Computed values

Crystal & Case & Method & Remark & Result \\
\hline
the gas-phase reaction Te(nPr)2 → Te(nPr) + nPr & - & ωB97M(2)//PBE0-D3(BJ) & - & BDE at 298 K 225.4 kJ/mol \\
gas-phase reaction YCp2(nPr) → YCp2 + nPr & - & ωB97M(2)//PBE0-D3(BJ) & not checked against measurements & BDE at 298 K 281.2 kJ/mol \\
gas-phase reaction InCl2I → InClI + Cl & - & ωB97M-V//PBE0-D3(BJ) & not checked against measurements & BDE at 298 K 358.3 kJ/mol; Δ$_r$G (298 K, 1 bar) 317 kJ/mol; Δ$_r$G (500 K, 1 bar) 288 kJ/mol; Δ$_r$G (700 K, 1 bar) 258 kJ/mol \\
gas-phase reaction Ta(SiH3)Cl4 → TaCl4 + SiH3 & - & ωB97M(2)//PBE0-D3(BJ) & not checked against measurements & BDE at 298 K 190.4 kJ/mol \\
gas-phase reaction Mo(PhEt)(CO)3 → Mo(PhEt)(CO)2 + CO & PhEt: ethylbenzene & PBE0-D3(BJ) & this method missed its lab check & BDE at 298 K 233.6 kJ/mol; entropy of reaction, ΔS$_{rxn}$ (T = 298 K, P = 1 bar) 157 J/(mol K) \\
gas-phase reaction SbH2Ph → SbH2 + Ph & - & CCSD(T)//PBE0-D3(BJ) & not checked against measurements & BDE at 298 K 278.5 kJ/mol \\
the gas-phase reaction ZnMe2(CO) → ZnMe2 + CO & - & ωB97M(2)//PBE0-D3(BJ) & not checked against measurements; a ligand is only loosely held & BDE at 298 K 2.8 kJ/mol \\
gas-phase reaction GeMe3(SiH3) → GeMe2(SiH3) + Me & - & r2SCAN-D4//PBE0-D3(BJ) & - & BDE at 298 K 297.1 kJ/mol \\